{"formula": "Rh (111)/Y2SiO5 (001)", "xc": "r2SCAN+rVV10", "spacing [Å]": 2.16}
{"formula": "Cu (111)/corundum-structured In2O3 (11−20)", "xc": "r2SCAN+rVV10", "spacing [Å]": 1.40}
{"formula": "W (110)/Sc2Si2O7 (110)", "xc": "r2SCAN+rVV10", "spacing [Å]": 2.07}
{"formula": "TiN (001)/B-terminated ScB2 (0001)", "xc": "r2SCAN+rVV10", "spacing [Å]": 2.24}